Calculated properties

Crystal, Symmetry, Method, Remark, Result, lab value
a-Ba0.7Al0.3O1.15 in contact with GaN, -, r2SCAN with hybrid band edges, a learned potential made the glass; this method missed its lab check, "valence band offset (VBO, barrier for holes from GaN into Ba0.7Al0.3O1.15) 0.314 eV", -
TmMg(111) on a W2C(010) substrate, -, r2SCAN+rVV10, -, interfacial work of separation 4.43 J m-2; shortest film–substrate distance 2.18 Å; work function difference (TmMg minus W2C) -1.52 eV, -
YMn3Ni2, No. 38, r2SCAN meta-GGA, -, Y 4d orbital occupancy per atom 2.3; E_F-referenced center of mass of the occupied Y 4d partial DOS -2.26 eV; Mn 3d orbital occupancy per atom 5.6; E_F-referenced center of mass of the occupied Mn 3d partial DOS -3.19 eV; Ni 3d orbital occupancy per atom 8.9; E_F-referenced center of mass of the occupied Ni 3d partial DOS -2.03 eV, -
Fe4Si, No. 87, r2SCAN with spin–orbit coupling, -, magnetocrystalline anisotropy constant -0.39 MJ/m³; magnetocrystalline anisotropy energy -0.036 meV per magnetic atom, "Fe4Si (bcc, Im-3m): magnetic anisotropy constant = 0.008 MJ/m³"
CuAuGa2Te4, No. 121, r2SCAN+rVV10, -, size of the Au NMR quadrupolar coupling C_Q 17.3 MHz; Au NQR frequency ν_NQR (highest line) 8.63 MHz, -
AuTe2Cl, Cmcm, r2SCAN+rVV10, -, principal EFG component V_zz at the Au site 20.8 ×10²¹ V/m²; η_Q(Au) 0.38; size of the Au NMR quadrupolar coupling C_Q 275 MHz; Au NQR frequency ν_NQR (highest line) 141 MHz, -
RbSr2IrO5, No. 71, r2SCAN shifted to the HSE06 gap, -, α at 589 nm (direct transitions only) 25 per μm, -
W5RhIr6, Immm, r2SCAN meta-GGA, -, principal EFG component V_zz at the Rh site -1.13 ×10²¹ V/m², -